{"compound": "MgTaRh2", "space_group": "No. 123", "method": "PBEsol+DMFT", "calculated band-gap energy [eV]": 0.00}
{"compound": "RbNa2AuO2 (001) surface", "space_group": "No. 58", "system": "10.1 Å thick film", "method": "HISS+SOC", "calculated band-gap energy [eV]": 2.42}
{"compound": "Y2ScN3 (11-20) surface", "space_group": "No. 164", "system": "6.7 Å thick film", "method": "HSEsol", "calculated band-gap energy [eV]": 2.00}
{"compound": "Ti4C2SbP", "space_group": "No. 187", "method": "HSE06", "calculated band-gap energy [eV]": 0.00}
{"compound": "Zr2PS2", "space_group": "No. 166", "system": "2D form, 1-layer-thick film", "method": "HSE06+D3(BJ)", "calculated band-gap energy [eV]": 0.00}
{"compound": "Ca6VS8", "space_group": "No. 225", "method": "PBEsol+DMFT", "calculated band-gap energy [eV]": 0.00}
{"compound": "Mg2SeI2", "space_group": "No. 166", "system": "2D form, 2-layer", "method": "HSE12", "calculated band-gap energy [eV]": 3.81}
{"compound": "Pt4Ag", "system": "film, in (101) orientation,, film thickness ~10 Å, {531}-oriented with respect to the parent cubic axes, Rh in place of the outermost Pt", "method": "r2SCAN", "calculated band-gap energy [eV]": 0.00}
{"compound": "CaAu2Zn5 (010) surface", "space_group": "No. 71", "system": "11.1 Å thick film", "method": "HISS", "calculated band-gap energy [eV]": 0.00}
{"compound": "Hf2TiN2 (001) surface", "space_group": "No. 12", "system": "22.5 Å thick film", "method": "r2SCAN+SOC", "calculated band-gap energy [eV]": 0.00}
{"compound": "ordered Al0.2In0.8P0.4Sb0.6", "space_group": "No. 8", "method": "LDA", "calculated band-gap energy [eV]": 0.00}
{"compound": "GaS2", "space_group": "No. 2", "system": "2D form, 1-layer-thick film", "method": "HSE06+D3", "calculated band-gap energy [eV]": 2.31}